Computed values

monoclinic gallium sesquioxide, Ti-vacancy pair (Ti(Ga)–V(O)), 6 O around the Ga site (mean 2.00 Å) and 4 Ga around the O site (mean 2.01 Å), M = 0 μ_B for charge +3, 1 μ_B for charge +2 | r2SCAN (remark: one charge is never the lowest (negative U); the pair isn't bound at some charges; the host also self-traps holes; from an extrapolated curve; such barriers missed their lab check, and real ones can be far lower) | Marcus capture barrier (hole capture at charge +2) 0.61 eV
monoclinic hafnium(IV) oxide, C-Sn pair (C(O)–Sn(Hf)), oxygen site having 3 hafnium neighbours, mean distance 2.08 Å, excess of spin-up over spin-down worth 0 μB at charge +2 and 1 μB at charge +1, charge +1 relaxed to a metastable form | DD-r2SCAN (remark: it has rearranged away from the named sites; one charge is never the lowest (negative U); such barriers missed their lab check, and real ones can be far lower) | Marcus capture barrier (electron capture at charge +2) 0.02 eV